Relaxed structures from a DFT study of interstitial O near the interface of SiO2 on 4H-SiC(1-100)

They can include metastable forms and reference structures, such as a clean host or a free molecule. Learned potentials proposed many of the starting structures, and made any amorphous part.

A periodic cell (C160H8O139Si224), relaxed in HSE06:
531
Lattice="12.3112 10.0772 0 -12.3112 10.0772 0 -0.1149 0.7693 25.09" pbc="T T T"
O -3.678 14.603 0.023
Si -4.674 5.16 0.2
Si 4.432 5.288 0.185
C -4.538 7.065 0.222
C 7.693 7.118 0.186
C -7.687 7.191 0.167
C 1.494 7.166 0.246
C 4.593 7.199 0.155
H -9.265 10.024 0.186
H 3.04 10.028 0.193
Si 4.56 15.35 0.184
Si 1.443 5.277 0.335
Si 1.549 15.37 0.344
C 1.507 17.258 0.256
Si -1.567 5.133 0.372
C -1.563 7.024 0.381
Si -1.395 15.182 0.383
C -1.571 17.069 0.363
C -6.318 14.673 1.02
Si 3.026 2.775 1.128
C -3.156 4.529 1.147
Si -9.238 7.761 1.144
Si -6.131 7.767 1.071
Si 3.052 7.761 1.137
Si 6.134 7.81 1.069
Si -6.192 12.781 1.122
Si 3.054 12.861 1.14
C 6.096 14.649 1.067
Si -0.019 2.634 1.178
Si -3.117 2.684 1.244
C -0.029 4.521 1.205
C 2.988 4.668 1.204
Si -3.085 7.739 1.225
Si -0.021 7.74 1.195
Si 9.196 7.705 1.198
C -9.254 9.629 1.211
C -3.093 9.63 1.216
C -0.047 9.611 1.216
C 3.053 9.625 1.215
C 9.188 9.618 1.19
C -6.124 9.653 1.174
C 6.158 9.676 1.176
Si 0.038 12.701 1.194
Si 6.11 12.765 1.156
C -2.887 14.498 1.223
C 0.112 14.593 1.223
C 3.088 14.753 1.204
Si -0.03 17.823 1.186
C -0.074 19.701 1.209
Si -3.017 12.675 1.298
C 1.533 2.075 2.04
Si -7.702 10.282 2.028
Si 4.595 10.287 2.041
C -7.741 12.182 1.996
C 4.567 12.18 2.023
C -1.566 2.061 2.089
Si -1.547 10.218 2.13
Si 10.721 10.241 2.105
Si -10.806 10.26 2.052
Si -4.629 10.262 2.102
Si 1.519 10.258 2.066
Si 7.67 10.257 2.1
C -1.483 12.088 2.133
C 1.572 12.147 2.058
C -4.649 12.168 2.065
C 7.644 12.153 2.08
Si 6.108 5.229 2.848
Si -6.187 5.213 2.887
Si -3.124 5.199 2.932
C -6.151 7.113 2.867
C 3.057 7.133 2.925
C 6.149 7.125 2.852
Si -3.108 15.284 2.93
C -0.016 17.168 2.949
C 3.067 17.212 2.93
Si -0.029 5.188 2.969
Si 3.038 5.246 2.96
C -3.093 7.092 2.97
C -0.018 7.087 2.956
Si 0.009 15.268 2.973
Si 3.07 15.325 2.966
C -3.099 17.174 2.959
Si -1.564 2.691 3.846
Si 1.519 2.698 3.822
C -4.659 4.585 3.814
C -1.581 4.578 3.833
C 4.592 4.601 3.796
Si -4.637 7.73 3.823
Si 1.519 7.738 3.835
Si 7.668 7.731 3.814
Si -7.696 7.75 3.792
Si 4.606 7.75 3.789
C -10.802 9.628 3.828
C -7.704 9.639 3.809
C 1.512 9.624 3.84
C 4.601 9.637 3.816
Si -7.728 12.786 3.791
Si -4.646 12.783 3.825
Si 1.536 12.776 3.836
Si 4.584 12.784 3.813
Si 7.661 12.775 3.838
C -4.668 14.672 3.781
C -1.558 14.652 3.823
C 4.604 14.674 3.821
Si -1.556 17.799 3.84
Si 1.523 17.818 3.83
C 1.512 4.587 3.856
Si -1.553 7.713 3.856
C -4.63 9.62 3.856
C -1.559 9.596 3.882
C 7.673 9.617 3.854
C 10.741 9.609 3.862
Si -1.538 12.762 3.861
C 1.541 14.666 3.866
Si -0.024 0.176 4.725
C -0.022 2.072 4.715
Si -9.253 10.258 4.699
Si -6.176 10.262 4.711
Si -3.096 10.251 4.741
Si -0.016 10.251 4.74
Si 3.058 10.256 4.712
Si 6.131 10.259 4.714
Si 9.209 10.25 4.738
C -0.004 12.148 4.734
C 9.207 12.147 4.725
C -9.255 12.154 4.696
C -6.187 12.156 4.685
C -3.098 12.151 4.719
C 3.062 12.151 4.715
C 6.123 12.152 4.699
Si -4.645 5.22 5.594
Si -1.571 5.214 5.608
Si 1.509 5.219 5.625
Si 4.594 5.223 5.577
C -7.706 7.121 5.579
C -4.637 7.113 5.598
C -1.558 7.102 5.625
C 1.516 7.113 5.616
C 4.602 7.12 5.574
C 7.67 7.113 5.588
Si -4.65 15.3 5.574
Si -1.562 15.293 5.599
Si 1.521 15.299 5.631
Si 4.599 15.302 5.594
C -1.559 17.184 5.611
C 1.519 17.193 5.612
Si -0.03 2.7 6.485
C -3.104 4.588 6.489
C -0.039 4.588 6.504
C 3.059 4.591 6.493
Si -6.171 7.743 6.477
Si -3.098 7.738 6.497
Si -0.025 7.735 6.511
Si 3.063 7.736 6.486
Si 6.137 7.741 6.472
C -9.258 9.628 6.478
C -6.173 9.63 6.481
C -3.092 9.626 6.509
C -0.022 9.622 6.509
C 3.053 9.625 6.487
C 6.137 9.627 6.483
C 9.217 9.625 6.505
Si -9.261 12.778 6.467
Si -6.18 12.778 6.453
Si -3.096 12.778 6.49
Si -0.022 12.779 6.496
Si 3.053 12.779 6.481
Si 6.132 12.777 6.464
Si 9.213 12.776 6.496
C -6.186 14.666 6.457
C -3.103 14.668 6.473
C -0.033 14.668 6.504
C 3.065 14.67 6.506
C 6.128 14.665 6.472
Si -3.099 17.814 6.488
Si -0.026 17.813 6.503
Si 3.065 17.816 6.484
C -0.026 19.701 6.498
C -7.716 12.152 7.32
C -4.642 12.154 7.348
C 4.597 12.151 7.331
C -1.556 2.082 7.396
C 1.504 2.075 7.353
Si -10.799 10.258 7.371
Si -7.717 10.257 7.351
Si -4.634 10.261 7.37
Si -1.555 10.262 7.399
Si 1.514 10.258 7.381
Si 4.595 10.256 7.356
Si 7.676 10.259 7.37
Si 10.756 10.261 7.394
C -1.555 12.162 7.397
C 1.507 12.152 7.365
C 7.669 12.152 7.355
C -6.163 7.115 8.245
C 6.147 7.113 8.24
Si -6.186 15.299 8.226
Si 6.127 15.3 8.237
Si -3.1 5.225 8.266
Si -0.048 5.221 8.284
Si 3.058 5.219 8.279
C -3.098 7.117 8.271
C -0.035 7.114 8.294
C 3.065 7.114 8.271
Si -3.1 15.302 8.255
Si -0.046 15.3 8.283
Si 3.06 15.298 8.287
C -3.098 17.195 8.264
C -0.035 17.193 8.287
C 3.066 17.193 8.271
Si 1.491 2.695 9.12
C -4.652 4.593 9.098
C 1.493 4.585 9.145
Si -7.686 7.731 9.14
Si 4.626 7.729 9.139
Si 7.678 7.746 9.145
C -10.806 9.627 9.15
C -7.711 9.614 9.116
C -4.627 9.632 9.141
C 4.601 9.613 9.119
C 7.684 9.631 9.14
Si -7.714 12.78 9.072
Si -4.645 12.784 9.114
Si 1.492 12.773 9.129
Si 4.599 12.781 9.08
Si 7.667 12.783 9.12
C -4.652 14.67 9.088
C 1.493 14.663 9.15
Si -1.556 2.71 9.182
C -1.582 4.602 9.212
C 4.612 4.592 9.16
Si -4.633 7.747 9.151
Si -1.579 7.746 9.185
Si 1.517 7.74 9.154
C -1.552 9.635 9.175
C 1.505 9.627 9.157
C 10.761 9.635 9.171
Si -1.556 12.789 9.183
C -1.583 14.68 9.207
C 4.614 14.67 9.17
Si -1.578 17.823 9.179
Si 1.516 17.818 9.15
C -9.254 12.122 9.902
C -6.198 12.146 9.949
C 3.058 12.122 9.909
Si -9.247 10.226 10.001
Si 3.066 10.225 10.004
Si -6.179 10.264 9.985
Si -3.092 10.274 10.042
Si 6.133 10.263 9.987
Si 9.22 10.273 10.038
C 6.114 12.146 9.955
C -3.114 12.157 10.014
C 9.2 12.156 10.015
C -0.01 2.095 10.1
Si -0.022 10.269 10.08
C -0.012 12.173 10.103
Si -0.019 20.345 10.077
Si -4.661 5.234 10.842
Si -4.663 15.312 10.834
Si 1.483 5.234 10.911
C -7.644 7.114 10.925
C -4.63 7.134 10.933
C 1.519 7.125 10.93
C 4.668 7.113 10.923
C 7.682 7.133 10.927
Si 1.483 15.312 10.914
C 1.519 17.202 10.927
Si 4.65 5.22 10.97
Si -1.594 5.256 11.016
C -1.602 7.15 10.992
Si -1.596 15.334 11.013
Si 4.651 15.298 10.978
C -1.6 17.227 10.986
Si -9.273 12.777 11.597
Si 3.039 12.778 11.603
C 3.036 4.587 11.73
Si -6.242 12.755 11.699
Si 6.07 12.754 11.705
C 3.035 14.665 11.735
C -3.191 4.565 11.78
Si 3.113 7.696 11.767
Si -6.135 7.807 11.824
Si -0.031 7.761 11.805
Si 6.178 7.806 11.822
C -9.234 9.569 11.783
C 3.078 9.569 11.783
C -6.171 9.681 11.75
C -3.089 9.699 11.831
C 6.14 9.68 11.751
C 9.223 9.697 11.825
Si -3.102 12.766 11.784
Si 9.212 12.764 11.784
C -6.104 14.627 11.842
C -3.194 14.644 11.776
C 6.209 14.627 11.85
Si -0.03 17.838 11.801
Si 3.111 17.773 11.766
Si -0.01 2.752 11.913
C -0.044 4.647 11.919
Si -3.138 7.822 11.87
C -0.022 9.626 11.874
Si -0.012 12.831 11.916
C -0.047 14.726 11.92
Si -3.137 17.898 11.863
C -0.015 19.702 11.873
C 1.617 2.053 12.639
Si -7.718 10.282 12.638
Si 4.594 10.281 12.64
C 1.616 12.13 12.641
C -7.795 12.171 12.578
C -4.707 12.204 12.625
C 4.517 12.171 12.583
C 7.607 12.201 12.625
C -1.573 2.087 12.701
Si -10.739 10.225 12.677
Si 1.568 10.225 12.666
Si -4.663 10.338 12.658
Si 7.652 10.336 12.655
C -1.575 12.169 12.702
Si -1.549 10.298 12.784
Si 10.764 10.293 12.775
O -3.616 4.943 13.133
O -3.621 15.023 13.128
O 3.284 6.924 13.218
O 3.278 17.002 13.218
O -0.079 7.1 13.304
O -0.078 17.178 13.301
Si 2.986 5.335 13.433
O 6.388 7.51 13.449
Si 2.983 15.413 13.437
O -5.93 7.51 13.452
O -3.346 7.574 13.501
Si -5.162 14.528 13.506
Si 7.155 14.522 13.511
O -3.34 17.648 13.493
Si 0.079 5.505 13.606
Si 0.077 15.584 13.608
H -1.639 2.475 13.726
H -1.643 12.558 13.727
O 2.122 2.529 13.919
O 2.123 12.598 13.924
O -4.999 12.917 13.862
O 7.319 12.911 13.864
H -7.679 9.832 14.043
H 4.631 9.83 14.046
Si -8.55 12.859 14.109
Si 3.761 12.86 14.114
O 1.562 5.25 14.177
O -10.577 9.728 14.21
O -4.706 9.735 14.173
O 1.712 9.706 14.188
O 7.613 9.735 14.169
O 1.559 15.326 14.179
O 3.997 4.406 14.308
Si -4.661 8.11 14.324
Si 7.659 8.109 14.319
O 10.824 9.831 14.345
O 3.995 14.484 14.311
O -1.493 9.856 14.362
O -5.681 5.115 14.848
O -0.923 5.084 14.797
O -5.689 15.204 14.839
O -0.923 15.169 14.803
O -8.123 12.175 15.481
O 4.192 12.181 15.487
Si 1.745 9.022 15.642
O 2.773 7.765 15.739
O 2.798 17.839 15.737
Si 1.768 19.097 15.657
O -4.673 7.844 15.917
O 7.66 7.846 15.912
Si -1.14 9.443 15.893
Si -1.117 19.511 15.875
O 0.222 8.559 15.96
O 0.243 18.625 15.953
Si -0.981 4.706 16.368
O -7.232 6.429 16.448
O 5.054 6.437 16.444
Si -0.986 14.771 16.37
Si -6.223 15.266 16.361
Si 6.104 15.252 16.371
O -1.318 3.128 16.483
O -1.307 13.189 16.46
O -2.376 8.704 16.592
O -2.346 18.783 16.594
O -10.019 10.116 16.741
O 2.275 10.152 16.683
Si -8.32 7.546 16.825
Si 3.963 7.548 16.829
O -0.828 10.715 16.818
O 11.521 10.731 16.756
Si -8.119 12.934 16.911
Si 4.184 12.939 16.918
O -6.838 13.891 16.947
O 5.468 13.89 16.963
O 2.945 3.864 17.105
O 0.446 4.949 17.129
O -2.185 5.497 17.079
O -7.68 9.042 17.084
O 4.591 9.047 17.103
O 2.932 13.942 17.109
O 0.433 15.014 17.149
O -2.201 15.544 17.079
O -4.885 5.278 17.241
Si -3.824 8.383 17.228
Si 8.512 8.386 17.22
O -4.907 15.39 17.235
Si -0.628 2.051 17.471
Si -0.642 12.133 17.488
O 0.915 2.45 17.722
Si -8.711 10.166 17.709
Si 3.549 10.184 17.69
O 0.908 12.512 17.732
Si 1.52 3.947 17.84
O 7.792 9.681 17.933
O -8.122 11.663 17.92
O 4.163 11.666 17.925
Si 1.511 14.01 17.854
Si -3.517 5.567 17.994
O -4.552 9.667 17.955
Si -3.533 15.643 17.99
O 3.222 7.124 18.21
O 3.259 17.204 18.211
O -3.658 7.171 18.324
O -3.636 17.252 18.315
O -1.293 2.106 18.932
O -1.312 12.258 18.944
O -3.419 4.415 19.145
O 3.06 9.638 19.134
O -3.467 14.479 19.132
O -9.11 9.617 19.18
O 1.783 4.362 19.375
O 1.782 14.41 19.393
Si -8.983 8.039 19.55
Si 3.247 8.074 19.524
Si -4.337 10.239 19.493
Si 7.997 10.269 19.466
O -2.772 9.826 19.652
O 9.549 9.817 19.657
O 7.881 11.927 19.732
O -4.477 11.9 19.765
O 4.722 7.913 20.133
O -7.517 7.78 20.161
Si -3.828 13.375 20.295
Si 8.546 13.373 20.296
O 2.01 7.645 20.436
O -0.668 8.208 20.39
O 6.934 9.445 20.42
O 2.064 17.728 20.447
O -0.631 18.267 20.365
Si -1.062 2.166 20.532
O -5.344 9.347 20.456
Si -1.098 12.296 20.549
Si -1.691 9.423 20.778
Si -1.676 19.46 20.768
Si 1.162 4.361 20.866
Si 1.181 14.435 20.892
O 0.167 3.096 20.994
O 0.347 5.76 21.049
O 6.914 6.801 20.983
Si 6.053 8.178 20.989
O 0.134 13.213 21.039
O -2.43 2.824 21.082
Si 0.561 7.368 21.075
Si -6.22 8.089 21.067
O 11.481 10.736 21.084
O -0.85 10.78 21.075
O -2.485 12.933 21.091
O 0.394 15.849 21.07
Si 0.606 17.456 21.074
O -5.382 6.708 21.247
O -4.662 14.322 21.367
O 7.766 14.293 21.419
O 2.376 4.157 21.951
O 9.65 8.92 21.95
O -2.674 9.005 21.982
O 2.412 14.222 21.962
Si -4.722 15.824 22.021
Si -4.522 5.671 22.165
O -3.082 6.445 22.356
O -3.267 16.481 22.42
O -6.826 8.359 22.533
O 5.501 8.373 22.497
O 0.619 7.891 22.589
O 0.639 17.997 22.582
Si -2.949 7.899 23.091
O -9.363 8.991 23.146
O 2.939 8.953 23.112
Si -2.992 17.943 23.094
O -5.569 15.847 23.417
Si 2.666 4.504 23.503
Si 2.755 14.586 23.504
Si -7.824 8.941 23.633
Si 4.478 8.93 23.601
O -4.994 5.48 23.719
Si 1.414 8.78 23.655
O -11.543 10.303 23.711
O 0.792 10.295 23.708
Si 1.42 18.876 23.665
O 3.973 5.462 23.765
O -7.317 10.499 23.759
O 4.966 10.493 23.753
O 4.112 15.486 23.767
O 1.366 5.378 23.939
O -4.314 8.239 23.942
O 7.998 8.356 23.946
O -1.784 10.903 23.922
O 10.489 10.917 23.917
O -4.629 10.973 23.894
O 7.637 11.003 23.878
O 1.49 15.516 23.93
O -1.686 18.11 24.042
H -1.627 5.486 24.052
O -1.67 8.103 24.067
H -1.491 15.506 24.072
Si -0.335 1.026 24.586
O 2.841 3.261 24.572
Si -0.302 11.096 24.595
Si -6.108 11.194 24.572
Si -3.201 11.246 24.638
Si 6.164 11.206 24.569
Si 9.065 11.266 24.623
O 2.868 13.344 24.584
O -6.32 12.804 24.743
O -0.105 2.642 24.788
O -0.062 12.711 24.804
O 5.95 12.812 24.763
O 9.097 12.886 24.838
O -3.137 12.849 24.878
Si -5.178 16.159 24.967
